Computed values

Ge4TeSe3 (Pmn21), Te vacancy, in the growth that favours it most
functional: r²SCAN+rVV10 with HSE06 band edges
remark: further charges may be stable; By its imaginary polar vibration the perfect crystal would distort at 0 K, and these numbers are for the undistorted form
formation energy in the +1 charge state with the Fermi level at the valence band maximum: 1.24 eV
formation energy in the 0 charge state with the Fermi level at the valence band maximum: 1.26 eV

(10-10) GeRuSc surface (P-62m), outermost layer Sc, subsurface Ge
functional: r2SCAN meta-GGA
directionally averaged tensile surface stress: 2.8 N/m

Cu (Fm-3m), dilute Mo solute
functional: r2SCAN meta-GGA
remark: it replaces Cu
enthalpy of solution from the pure element: 2.08 eV
ΔH_sol at saturation: 2.08 eV
volume change: 6.5 Å³ per solute atom
magnetic moment of the solute atom: 1.2 μ_B
E_bind of the solute with its most strongly bound neighboring vacancy: 0.02 eV

(001) AgGaO4Zn2 surface (I-42m), outermost layer half a plane of Zn, subsurface 2 O, from the bulk band edges
functional: r2SCAN meta-GGA
ionization energy: 5.4 eV

L12 Pt3Sc, neutral platinum-site vacancy (V(Pt)), Pt-rich regime
functional: r2SCAN meta-GGA
energy of formation: 2.1 eV

(100) NaO3U surface (Pnma), outermost layer 2 O, subsurface NaO, from the bulk band edges
functional: HSE06 hybrid DFT
conduction band minimum below the vacuum level: 2.1 eV

ordered Mg0.5Hg0.5Te (I-42d), mercury-site vacancy (V(Hg))
functional: HSE06 hybrid DFT
remark: further charges may be stable
(2+/0) CTL above the VBM: 0.42 eV
(2+/0) CTL below the CBM: 1.21 eV
(0/2−) CTL above the VBM: 0.59 eV
(0/2−) CTL below the CBM: 1.04 eV

(010) C54 Si2Ti surface, outermost layer Si, subsurface Ti
functional: r2SCAN meta-GGA
E_surf: 1.9 J/m²

Dy2O3 (Ia-3), P on O's site
functional: r²SCAN with HSE06 band edges
remark: further charges may be stable; 4f levels left out
(3+/+) CTL above the VBM: 2.31 eV
(3+/+) CTL below the CBM: 3.17 eV
(+/−) CTL above the VBM: 3.38 eV
(+/−) CTL below the CBM: 2.10 eV

A15 Mo3Sn (Pm-3n), (111) surface, ending in half a plane of Mo over Sn
functional: r2SCAN meta-GGA
E_surf: 2.5 J/m²

ordered AgTe0.5S1.5 (Cc), niobium at the tellurium position (Nb(Te))
functional: r²SCAN with HSE06 band edges
(+/0) CTL above the VBM: 0.99 eV
(+/0) CTL below the CBM: 1.29 eV
(0/−) CTL above the VBM: 1.42 eV
(0/−) CTL below the CBM: 0.85 eV

Hf3O12Y4 (P-1), yttrium-site vacancy (V(Y)), 2i site, fractional coordinates 0.11, 0.13, 0.4, growth regime where this defect forms most readily
functional: r²SCAN with HSE06 band edges
formation energy in the +1 charge state with the Fermi level at the valence band maximum: 3.98 eV
formation energy in the 0 charge state with the Fermi level at the valence band maximum: 5.16 eV
formation energy in the -2 charge state with the Fermi level at the valence band maximum: 8.61 eV
formation energy in the -3 charge state with the Fermi level at the valence band maximum: 10.48 eV

Mg2TiIr5B2 (P4/mbm), (110) surface, ending in half a plane of Ti over MgIr2
functional: r2SCAN meta-GGA
vacuum work function: 3.2 eV

NY3Zn (Pnma), neutral nitrogen-site vacancy (V(N)), N-rich regime
functional: r2SCAN meta-GGA
formation energy of the unrelaxed defect: 4.74 eV

BaO6Te2 (Cmcm)
functional: r²SCAN with HSE06 band edges
Fermi-level limit for hole doping measured upward from the top of the valence band: 1.02 eV
depth of the n-type pinning level below EC: 0.71 eV

wurtzite ZnO (P63mc), Mg on Zn's site next to Na on Zn's site
functional: HSE06 hybrid DFT
remark: a level of Mg_Zn–Na_Zn(0) may be missing; a level of Na_Zn may be missing
binding energy of the complex for p-type limit, EF = Ev (positive if bound): 0.07 eV
binding energy of the complex for neutral pair from neutral constituents (positive if bound): 0.07 eV

Cu2Si2Y (I4/mmm), neutral yttrium-site vacancy (V(Y)), Y-rich regime
functional: r2SCAN meta-GGA
energy of formation: 4.6 eV

(114) ordered Mg0.5Cd0.5S surface (P-4m2), outermost layer MgCdS2, subsurface MgCdS2
functional: r2SCAN meta-GGA
E_surf: 0.6 J/m²

(110) AuCa4Mg surface (F-43m), outermost layer 5 Ca, subsurface Au
functional: r2SCAN meta-GGA
vacuum work function: 2.9 eV

4H-CSi (P6_3mc), hydrogen at the carbon position (H(C)), Wyckoff site 2a, x = 0, y = 0, z = 0.19
functional: DD-RSH-CAM
FWHM at 300 K of the luminescence from hole capture by a centre of charge 0: 0.45 eV

β-FeSi2, arsenic at the silicon position (As(Si)), 16g site at (0.13, 0.23, 0.45), under growth conditions most favorable to the defect
functional: r²SCAN with HSE06 band edges
formation energy with the Fermi level at midgap: 1.03 eV

zircon-type HfO4Si, nitrogen at the oxygen position complexed with boron at the silicon position (N(O)–B(Si))
functional: HSE06 hybrid DFT
remark: B_Si–N_O(+1) has rearranged away from the named sites
(3+/+) CTL above the VBM: 1.71 eV
(3+/+) CTL below the CBM: 5.54 eV
(+/−) CTL above the VBM: 2.59 eV
(+/−) CTL below the CBM: 4.65 eV

Ba3Sc2Cr2As2O5 (I4/mmm), neutral As vacancy, As-rich
functional: r2SCAN meta-GGA
energy of formation: 3.0 eV

zinc-blende InP (F-43m), P on In's site next to a vacancy of In
functional: r2SCAN meta-GGA
remark: P_In–v_In(+1) can rearrange into a lower defect; P_In–v_In can rearrange into a lower defect
(+/0) CTL above the VBM: 0.04 eV